According to r²SCAN+rVV10, PbPaCl6 (C2/m) has a nearest neighbours (Pa–Cl) of 2.64 Å and a nearest neighbours (Pb–Cl) of 2.87 Å.

At the HSE06 level, CsLaCuCl6 (C2, #5) shows a sizes of the largest moments within atomic spheres (Cu) of 0.66 μB.

According to r2SCAN, laurionite-type Pb(OH)I has a distance to the next valence band of 0.00 eV.

At the r2SCAN level, Zr3In3Al2 (P-62m) shows a wavelength (dip in reflectance) of 430 nm and a reflectance (dip in reflectance) of 45 %.

According to r²SCAN+rVV10, Rb2KAg3P2 (R-3m, #166) has a formation energy of -0.4 eV/atom.

According to r2SCAN, BaPbOsO6 (P312, #149) has a nearest neighbours (Os–O) of 1.87 Å, a nearest neighbours (Pb–O) of 2.34 Å and a nearest neighbours (Ba–O) of 2.69 Å.

At the r2SCAN level, La2NiPN (P21/m) shows a mean Bader basin volume (La) of 21.2 Å³, a mean Bader basin volume (Ni) of 14.2 Å³, a mean Bader basin volume (P) of 26.3 Å³ and a mean Bader basin volume (N) of 14.6 Å³.

At the r2SCAN level, 2H-LiNbSe2 (P63/mmc) shows a formation energy of -1.2 eV/atom.